Computed values

compound, case, method, remark, "gas permeation barrier, taken as the maximum insertion energy along the easiest path through the glass with respect to the free gas [eV]", "diffusion energy barrier ΔE_diff (top of the easiest pathway through the glass, with the lowest-energy site as zero) [eV]"
a-GeO2, "one triplet O2 molecule, at one cell's bottleneck, in a ring of 8 Ge and 8 O atoms, centred 1.44 Å from the nearest atom of the undisturbed glass, closest contact O to O 2.57 Å", r2SCAN on r2SCAN+rVV10 geometries, not checked against measurements; a learned potential made the glass; bonds of the glass change; the search can miss sites where the gas takes an electron or reacts; the barrier is only a lower bound for its path, 1.30, 1.42
a-As2Se3, "one triplet O2 molecule, in the limiting constriction of one cell, whose centre lies 2.22 Å from the nearest atom of the undistorted network, shortest contact 2.83 Å for O···As", rev-vdW-DF2 on r2SCAN+rVV10 geometries, "not checked against measurements; a learned potential made the glass; the search can miss sites where the gas takes an electron or reacts; what the saddle joins is unconfirmed; one of the path's saddles is unconfirmed, so the barrier may be too low; the top is approximate, as no saddle converged", 0.34, 0.52